DFT results

Formula  Space group  Case  lab value  Method  Remark  Result
tetragonal FeTiLa₂O₆  P4/mmm, #123  -  -  PET-OMat-S (machine-learned potential)  -  lowest optical phonon at the zone centre (negative if imaginary) -74.47 cm⁻¹
Ga2AlAs3  Imm2  -2% biaxial strain in the (001) plane  -  GFN1-xTB (tight binding)  -  lowest optical phonon at the zone centre (negative if imaginary) 56.67 cm⁻¹
tetragonal WSi₂  I4/mmm, #139  -  -  PET-OMAD-S (machine-learned potential)  -  lowest optical phonon at the zone centre (negative if imaginary) 258.2 cm⁻¹
monoclinic ZnGeSi₂O₇  C2, #5  same cell size and shape as ZnSnSi₂O₇  -  MACE-MPA-0 (machine-learned potential)  -  lowest optical phonon at the zone centre (negative if imaginary) -46.19 cm⁻¹
tetragonal WGeO₄  P4/mmm, #123  -  -  rev-vdW-DF2  -  lowest optical phonon at the zone centre (negative if imaginary) 82.17 cm⁻¹
NiTi2S2Se2  Cm  -  -  GFN1-xTB (tight binding)  doubtful: it relaxed to a cell whose proportions differ from the given one's by over 8%  lowest optical phonon at the zone centre (negative if imaginary) 92.81 cm⁻¹
RbCuTe  P4/nmm  -  -  PBE+D3  -  lowest optical phonon at the zone centre (negative if imaginary) 25.31 cm⁻¹
Sc2InGaB2N6  C2  -  -  PET-MAD-S 1.6+D3(BJ) (machine-learned potential)  -  lowest optical phonon at the zone centre (negative if imaginary) -38.89 cm⁻¹
tetragonal YPO₄  I4₁/amd, #141  same cell size and shape as YAsO₄  unstrained YPO4 (I41/amd): refractive index 1.72; unstrained YPO4 (xenotime, I41/amd): size of the birefringence 0.095 (at 589 nm)  DFT-PBE  -  lowest optical phonon at the zone centre (negative if imaginary) 129.2 cm⁻¹; mean electronic relative permittivity 3.288; long-wavelength refractive index (mean over directions) 1.813; birefringence (extraordinary less ordinary index) 0.136
rhombohedral Cr₃PO₇  R3m, #160  -  -  PET-OMat-S (machine-learned potential)  -  lowest optical phonon at the zone centre (negative if imaginary) -191.9 cm⁻¹
zincblende FeN  F4̄3m, #216  (001) in-plane biaxial strain of +0.5%  -  DFT-r2SCAN  -  lowest optical phonon at the zone centre (negative if imaginary) 654.3 cm⁻¹
hexagonal Au₂InSb  P6̄m2, #187  -  -  SevenNet-0 (machine-learned potential)  -  lowest optical phonon at the zone centre (negative if imaginary) 37.24 cm⁻¹